DFT results

## IrAgCu3 [Cm], +1.2% biaxial strain in the (001) plane
r2SCAN+rVV10 results
DOS within ~0.2 eV of E_F: 0.524 states/eV per atom

## trigonal Ir2 Sn2 Zn1 [P3̄m1, no. 164]
vdW-DF-cx results
DOS within ~0.2 eV of E_F: 0.414 states/eV per atom

## NbMoSe3Te [P3m1], -3% biaxial strain in the (0001) plane, other dimensions held
HISS+SOC results
DOS within ~0.2 eV of E_F: 0.357 states/eV per atom

## rhombohedral ordered Sn₀.₁₂₅Ge₀.₈₇₅ [R3, no. 146]
PBEsol results
DOS within ~0.2 eV of E_F: 0.270 states/eV per atom

## GaInBi2 [R3m]
N12-SX results
DOS within ~0.2 eV of E_F: 0.051 states/eV per atom

## cubic As1 Cu3 S4 [P4̄3m, no. 215], +0.8% biaxial strain in the (001) plane
PBEsol results
DOS within ~0.2 eV of E_F: 0.318 states/eV per atom
E(ε) − E(0): 0.604 meV per atom
avg. in-plane stress (+ = tension): 0.678 GPa

## orthorhombic As2 Mo1 Ta1 [Imm2, no. 44], +2% biaxial strain in the (100) plane, other dimensions held
SCAN+rVV10 results
DOS within ~0.2 eV of E_F: 0.352 states/eV per atom
average Fermi velocity: 4.837 10⁵ m/s
E(ε) − E(0): 16.89 meV per atom
avg. in-plane stress (+ = tension): 8.048 GPa

## rhombohedral Cu1 Ga1 O6 W2 [R3, no. 146]
HISS results
DOS within ~0.2 eV of E_F: 0.355 states/eV per atom

## monoclinic As2 In1 P2 Sb3 [Cm, no. 8], on the lattice of InGa3P2As2
HSE06 results
DOS within ~0.2 eV of E_F: 0.231 states/eV per atom

## Sr2Cu3Ge [R-3m], on the lattice of Sr2Pd3Ge
rMS-RPBEl results
DOS within ~0.2 eV of E_F: 0.403 states/eV per atom

## tetragonal Ta1 Ti2 W2 [I4/mmm, no. 139]
LDA (VWN) results
DOS within ~0.2 eV of E_F: 1.321 states/eV per atom

## HfZr2TaN4 [P3m1]
LDA results
DOS within ~0.2 eV of E_F: 0.337 states/eV per atom

## Zr3Ir2NiZnAl2 [Amm2], on the lattice of Ti3Ir2NiZnAl2
r²SCAN results
DOS within ~0.2 eV of E_F: 0.459 states/eV per atom

## orthorhombic Al2 Mo1 [Cmcm, no. 63]
TM results
DOS within ~0.2 eV of E_F: 0.292 states/eV per atom

## Heusler FeCo₂Ge
PBEsol results
DOS within ~0.2 eV of E_F: 1.189 states/eV per atom
average Fermi velocity: 2.059 10⁵ m/s
DOS spin polarization near E_F: -68.16 %
highest spin magnetic moment among all atomic sites: 2.792 Bohr magnetons

## tetragonal Al1 Se1 Zr1 [P4/nmm, no. 129], on the lattice of ZrGaSe
r²SCAN results
DOS within ~0.2 eV of E_F: 0.458 states/eV per atom
Drude ħω_p (rms average over x, y and z): 4.271 eV
free-carrier plasma energy in the ab plane: 5.058 eV
unscreened plasma frequency along c: 1.887 eV
ρ × λ (directional average): 17.62 10⁻¹⁶ Ω m²
bulk resistivity × MFP, basal plane: 13.77 10⁻¹⁶ Ω m²